Simulation summary

formula; space group; case; method; remark; avg. 1NN radial relaxation around the defect (+ outward, − inward) [angstrom]; maximum change in position of a host atom [angstrom]
GeSi7; Pm; Ge(Si)[0] (site 1 of 7), supercell size: 32 atoms; DFT-r2SCAN; -; 0.035; 0.037
Hf2Si; I4/mcm; V(Si)[0], supercell size: 24 atoms; DFT (LDA); -; -0.006; 0.039
SnPb3SSe2Te; Pmmm; Te(S)[0], supercell size: 32 atoms; DFT-PBEsol; -; 0.122; 0.126
AlVN2H; P-6m2; neutral vanadium-on-Al antisite, +2% biaxial strain in the (0001) plane of the ordered structure, 35-atom supercell; DFT-PBEsol; -; -0.037; 0.293
C11b MoSi2; -; V(Mo)[0], supercell size: 27 atoms; DFT-PBEsol; -; -0.026; 0.042
Mg2SnGeO6; R3; V(Sn)[0], supercell size: 40 atoms; DFT-PBEsol; -; 0.200; 0.392
NaScHgCd; P4mm; Na(Cd)[0], supercell size: 32 atoms; DFT-PBEsol; -; 0.054; 0.149
Nb4Co4Sn3Pb; P-43m; V(Nb)[0] (site 1 of 2), supercell size: 24 atoms; DFT-PBEsol; -; 0.024; 0.028
Ca2Pd3Ge; R-3m; Pd(Ge)[0], supercell size: 24 atoms; DFT-PBEsol; -; 0.079; 0.117
CsKH2F4; I422; K(Cs)[0], biaxially strained by -1.5% in the (001) plane, cell of 32 atoms; DFT-PBEsol; -; -0.152; 0.177
GaAl3O6; R3; Al(Ga)[0], supercell size: 40 atoms; DFT-PBE; -; -0.057; 0.072
WMoSi4; C2/m; W(Mo)[0], supercell size: 36 atoms; DFT-PBEsol; -; 0.003; 0.004
CrFeO3; R-3; neutral Fe-on-Cr antisite, 40-atom cell; DFT-r2SCAN; -; 0.025; 0.028
A15 Ti3Ir; -; V(Ir)[0], supercell size: 32 atoms; DFT-r2SCAN; -; 0.069; 0.082
NaBiTi2O6; R3; Bi(Ti)[0] (6-fold site), supercell size: 40 atoms; DFT-r2SCAN; -; 0.186; 0.363
ZrO2; Pnma; V(Zr)[0], supercell size: 24 atoms; DFT-PBEsol; -; 0.348; 1.033
PdSe2; Pbca; Pd(Se)[0], supercell size: 24 atoms; r²SCAN+rVV10; -; 0.037; 0.168
cubic AlP; -; V(P)[0], supercell size: 54 atoms; DFT-r2SCAN; -; -0.136; 0.136
SnGe9; Cm; neutral Ge vacancy (site 8 of 9), 30-atom cell; DFT-r2SCAN; -; -0.252; 0.321
NaLiTaNbO6; R3; V(Nb)[0], supercell size: 40 atoms; DFT-PBE; -; 0.222; 0.539
Hf5CN4; R-3m; neutral N vacancy (site 1 of 2), 30-atom cell; DFT-r2SCAN; -; 0.044; 0.073
GaAl2As2Sb; P3m1; Sb(Ga)[0], supercell size: 24 atoms; DFT-PBEsol; -; 0.228; 0.244
RbTiPBr2; P-6m2; Br(P)[0], supercell size: 35 atoms; DFT-PBEsol; -; 0.219; 0.219
O3-NaCrO2; -; V(Na)[0], supercell size: 28 atoms; DFT-r2SCAN; not the ground state; 0.052; 0.085
GeSiO4; P-421m; V(O)[0] (next to 1 Ge and 2 Si), supercell size: 24 atoms; DFT-PBEsol; -; -0.044; 0.436
In5GaP6; P-4m2; V(In)[0] (site 3 of 3), supercell size: 24 atoms; DFT-PBEsol; -; -0.215; 0.220
Si2CGe; P3m1; Si(C)[0], +2% biaxial strain in the (0001) plane of the ordered structure, 36-atom supercell; DFT-PBEsol; -; 0.283; 0.329
Pd2As; P31m; V(Pd)[0] (11-fold site), supercell size: 27 atoms; DFT-r2SCAN; -; 0.007; 0.092
Ga4Al2P3As3; Cm; V(P)[0] (site 1 of 3), supercell size: 36 atoms; DFT-PBE; -; -0.193; 0.576
TiTaCN; R3m; V(N)[0], supercell size: 28 atoms; DFT-r2SCAN; -; 0.048; 0.086
TiRu2Al; P4/mmm; neutral Ru vacancy, 32-atom cell; DFT-PBEsol; -; -0.025; 0.039
Zn3SSeTe; P3m1; V(Zn)[0] (next to 1 S and 3 Se), supercell size: 36 atoms; DFT-r2SCAN; -; -0.049; 0.163